DFT results

r²SCAN gives orthorhombic B₂Li₂Na₂O₅ (Cmcm, No. 63) a ΔEf of -2.39 eV per atom.